Calculated properties

r²SCAN predicts that wurtzite BeTe (P63mc) has a formation enthalpy of -0.46 eV atom⁻¹. r2SCAN+U predicts that ScAl2MoO6 (P-3m1, trigonal) has a formation enthalpy of -3.15 eV atom⁻¹. r²SCAN gives KNbTe2 (P63/mmc, hexagonal) a formation enthalpy of -0.78 eV atom⁻¹. r2SCAN+rVV10 gives CuHgZn (Imma, orthorhombic) a formation enthalpy of 0.03 eV atom⁻¹. r²SCAN gives Co3B (Pnma) a formation enthalpy of -0.11 eV atom⁻¹. HSEsol gives Sn2GeRuS4 (P1, triclinic) a formation enthalpy of -0.52 eV atom⁻¹. r2SCAN+rVV10 predicts that MgBe2S3 (Cmc21, orthorhombic) has a formation enthalpy of -1.34 eV atom⁻¹. r²SCAN predicts that Hf4Ni4Ga2SbAs (C2) has a formation enthalpy of -0.76 eV atom⁻¹. PBEsol predicts that CaLaY2Te4 (P4/mmm, tetragonal) has a formation enthalpy of -1.47 eV atom⁻¹. r²SCAN gives Ta2O3F3 (R-3m, rhombohedral) a formation enthalpy of -3.23 eV atom⁻¹. r2SCAN+rVV10 predicts that Ni2TeS3 (P4332, cubic) has a formation enthalpy of -0.28 eV atom⁻¹. HSE06 gives Mg3ZnS4 (P3m1) a formation enthalpy of -1.42 eV atom⁻¹. r²SCAN predicts that ScInTe2 (R-3m, rhombohedral) has a formation enthalpy of -1.00 eV atom⁻¹. r2SCAN+rVV10 gives W2MoS6 (P3m1, trigonal) a formation enthalpy of -0.94 eV atom⁻¹. r²SCAN gives ScHfN2 (I41/amd, tetragonal) a formation enthalpy of -2.11 eV atom⁻¹. r²SCAN predicts that Ba2C6N (P-3m1, trigonal) has a formation enthalpy of -0.28 eV atom⁻¹. r²SCAN gives ZnTl2SiP4 (I-42m, tetragonal) a formation enthalpy of -0.09 eV atom⁻¹. r²SCAN gives CdZnSbAs (P21/c) a formation enthalpy of -0.12 eV atom⁻¹. r²SCAN predicts that Hg2GeTe4 (I-4) has a formation enthalpy of -0.15 eV atom⁻¹. r²SCAN gives Li2C9Br (P-3m1) a formation enthalpy of -0.30 eV atom⁻¹. r²SCAN gives L12 FeNi3 a formation enthalpy of -0.13 eV atom⁻¹. r²SCAN gives Y3InO (Pm-3m) a formation enthalpy of -1.57 eV atom⁻¹. PBEsol predicts that Ba2Hg (I4/mmm, tetragonal) has a formation enthalpy of -0.41 eV atom⁻¹. r²SCAN gives TaSb (P-6m2) a formation enthalpy of 0.02 eV atom⁻¹.